DFT results

formula & case & theory & remark & (-1/-2) charge transition level above the VBM of 4H-SiC [eV] & (-2/-3) charge transition level above the VBM of 4H-SiC [eV] \\
\hline
Si vacancy near the interface of SiO2 on 4H-SiC(11-20) & 5.3 Å into the 4H-SiC from interface 2, at a site bonded to 4 C & TASK & one site in one model; the same calculation in HSE06 missed its lab check & 1.93 & 2.51 \\